Compound & Space group & System & Method & Remark & Result \\
\hline
wurtzite GaN & P63mc & Mg on Ga's site next to Mg on Ga's site, in its lowest form at each charge & HSE & not checked against measurements & change in formation energy at a hydrostatic volume change of -1.5% (charge -1, Fermi level at the valence band top) 126 meV; change in formation energy at a hydrostatic volume change of +1.5% (charge -1, Fermi level at the valence band top) -129 meV; change in formation energy at -2% biaxial strain in the (001) plane (charge -1, Fermi level at the valence band top) 252 meV; change in formation energy at +2% biaxial strain in the (001) plane (charge -1, Fermi level at the valence band top) -479 meV; change in formation energy at -1% strain under uniaxial stress along [100] in the most favourable orientation (charge -1, Fermi level at the valence band top) 8 meV; change in formation energy at +1% strain under uniaxial stress along [100] in the most favourable orientation (charge -1, Fermi level at the valence band top) -96 meV \\
monoclinic HfO2 & P21/c & F on O's site next to Zr on Hf's site, in its lowest form at each charge & HSE & not checked against measurements & change in formation energy at a hydrostatic volume change of -1.5% (charge -1, Fermi level at the valence band top) 104 meV; change in formation energy at a hydrostatic volume change of +1.5% (charge -1, Fermi level at the valence band top) -82 meV; change in formation energy at -2% biaxial strain in the (001) plane (charge -1, Fermi level at the valence band top) 240 meV; change in formation energy at +2% biaxial strain in the (001) plane (charge -1, Fermi level at the valence band top) -228 meV; change in formation energy at -1% strain under uniaxial stress along [100] (charge -1, Fermi level at the valence band top) 89 meV; change in formation energy at +1% strain under uniaxial stress along [100] (charge -1, Fermi level at the valence band top) -88 meV \\